* cooperite (PtS), molybdenum on the platinum site (Mo_Pt), 1 in 16: DFT-r2SCAN (remark: doubtful: the cell's symmetry or starting geometry may have kept it from a lower structure) unit-cell edge length a 3.497 angstrom, lattice parameter c 6.093 angstrom, average distance from the impurity site to the 4 nearest atoms 2.390 angstrom, ΔV_atom/V_atom -0.205 %
* HfTa2N (space group P4/nmm), Mo substituting for Hf, 1 in 8: DFT-r2SCAN unit-cell edge length a 3.264 angstrom, lattice parameter c 11.24 angstrom, average distance from the impurity site to the 5 nearest atoms 2.337 angstrom, ΔV_atom/V_atom -0.941 %
* Li4Sr3Si2N6 (space group C2/m), P substituting for N (7-fold site), 1 in 18: DFT-r2SCAN unit-cell edge length a 6.201 angstrom, unit-cell parameter b 9.771 angstrom, lattice parameter c 6.298 angstrom, d_avg (doped site to nearest atom) 2.183 angstrom, ΔV_atom/V_atom 4.399 %
* Y3NO3 (space group #166), phosphorus on the nitrogen site (P_N), 1 in 4: DFT-r2SCAN unit-cell edge length a 6.833 angstrom, lattice parameter c 16.88 angstrom, average distance from the impurity site to the 4 nearest atoms 2.624 angstrom, ΔV_atom/V_atom 3.313 %
* BaAuSb (space group P63/mmc), Rb substituting for Ba, 1 in 8: DFT-r2SCAN unit-cell edge length a 4.758 angstrom, lattice parameter c 9.632 angstrom, average distance from the impurity site to the 12 nearest atoms 3.679 angstrom, ΔV_atom/V_atom 0.453 %
* ZrNi4Ag (space group #216), copper on the silver site (Cu_Ag), 1 in 4: DFT-r2SCAN unit-cell edge length a 6.750 angstrom, average distance from the impurity site to the 16 nearest atoms 2.804 angstrom, ΔV_atom/V_atom -1.212 %
* Ge15Si (space group #42): DFT-r2SCAN unit-cell edge length a 8.010 angstrom, unit-cell parameter b 8.011 angstrom, lattice parameter c 22.56 angstrom
* FePt2 (space group I41/amd): DFT-r2SCAN unit-cell edge length a 3.860 angstrom, lattice parameter c 23.27 angstrom, ρ 17.09 g/cc, mean nearest-neighbour distance 2.707 angstrom, closest atom–atom distance 2.693 angstrom
* Co6Hf2ZrSi6 (space group #12), platinum on the cobalt site (Pt_Co) (site 2 of 2), 1 in 12: DFT-r2SCAN unit-cell edge length a 14.28 angstrom, unit-cell parameter b 5.261 angstrom, lattice parameter c 5.495 angstrom, average distance from the impurity site to the 4 nearest atoms 2.346 angstrom, ΔV_atom/V_atom 1.663 %
* rock salt ScN, rhenium on the scandium site (Re_Sc), 12.5% Re: DFT-PBEsol unit-cell edge length a 4.413 angstrom, average distance from the impurity site to the 6 nearest atoms 2.168 angstrom, ΔV_atom/V_atom -3.538 %
* CoAu2AgIn (space group #156), palladium on the cobalt site (Pd_Co), 1 in 6: DFT-PBEsol unit-cell edge length a 4.357 angstrom, lattice parameter c 5.521 angstrom, average distance from the impurity site to the 11 nearest atoms 2.821 angstrom, ΔV_atom/V_atom 1.157 %
* Li2BaAs2 (space group #139), magnesium on the lithium site (Mg_Li), 1 in 18: DFT-r2SCAN unit-cell edge length a 4.543 angstrom, lattice parameter c 10.78 angstrom, average distance from the impurity site to the 4 nearest atoms 2.671 angstrom, ΔV_atom/V_atom 0.859 %
* B-Nb2O5, rhodium on the niobium site (Rh_Nb), 1 in 8: DFT-HSE06 unit-cell edge length a 12.70 angstrom, unit-cell parameter b 4.899 angstrom, lattice parameter c 5.535 angstrom, average distance from the impurity site to the 6 nearest atoms 1.958 angstrom, ΔV_atom/V_atom -1.029 %
* Zn3S2Se (space group #157): DFT-HSE06 unit-cell edge length a 6.750 angstrom, lattice parameter c 6.388 angstrom, ρ 4.470 g/cc, mean nearest-neighbour distance 2.366 angstrom, closest atom–atom distance 2.335 angstrom
* Ga6PAs3Sb2 (space group C2), Cd substituting for Ga (next to 2 As, 1 P and 1 Sb), 1 in 24: DFT-r2SCAN unit-cell edge length a 5.807 angstrom, unit-cell parameter b 17.37 angstrom, lattice parameter c 5.797 angstrom, average distance from the impurity site to the 4 nearest atoms 2.623 angstrom, ΔV_atom/V_atom 0.730 %
* NaGaSi (space group #194): DFT-r2SCAN unit-cell edge length a 4.097 angstrom, lattice parameter c 9.327 angstrom, ρ 2.959 g/cc, mean nearest-neighbour distance 2.684 angstrom, closest atom–atom distance 2.365 angstrom
* phenacite-type Ge3N4, arsenic on the nitrogen site (As_N) (site 2 of 2), 1 in 24: DFT-r2SCAN unit-cell edge length a 8.172 angstrom, lattice parameter c 3.093 angstrom, average distance from the impurity site to the 3 nearest atoms 2.241 angstrom, ΔV_atom/V_atom 3.354 %
* infinite-layer SrCuO2 (space group #123), silicon on the copper site (Si_Cu), 25% Si: DFT-r2SCAN unit-cell edge length a 3.942 angstrom, lattice parameter c 3.642 angstrom, average distance from the impurity site to the 4 nearest atoms 1.618 angstrom, ΔV_atom/V_atom 7.517 %
* RhIn5 (space group #51): DFT-r2SCAN unit-cell edge length a 8.901 angstrom, unit-cell parameter b 4.164 angstrom, lattice parameter c 7.344 angstrom
* Li2MgIn (space group #225), sodium on the lithium site (Na_Li), 1 in 16: DFT-r2SCAN unit-cell edge length a 6.733 angstrom, average distance from the impurity site to the 8 nearest atoms 3.028 angstrom, ΔV_atom/V_atom 2.683 %
* La6Sn2NO (space group Fm-3m), C substituting for O, 1 in 4: DFT-r2SCAN unit-cell edge length a 10.21 angstrom, average distance from the impurity site to the 6 nearest atoms 2.554 angstrom, ΔV_atom/V_atom 1.310 %
* HfZr2Pt4Sb4 (space group #121): DFT-r2SCAN unit-cell edge length a 6.371 angstrom, lattice parameter c 12.53 angstrom
* tetragonal Nb4N3, tantalum on the niobium site (Ta_Nb) (5-fold site), 1 in 20: DFT-r2SCAN unit-cell edge length a 4.393 angstrom, lattice parameter c 8.621 angstrom, average distance from the impurity site to the 5 nearest atoms 2.179 angstrom, ΔV_atom/V_atom -0.059 %
* Cr2NiB2 (space group #71), cobalt on the nickel site (Co_Ni), 1 in 7: DFT-r2SCAN unit-cell edge length a 3.025 angstrom, unit-cell parameter b 4.349 angstrom, lattice parameter c 6.583 angstrom, average distance from the impurity site to the 4 nearest atoms 1.989 angstrom, ΔV_atom/V_atom -0.096 %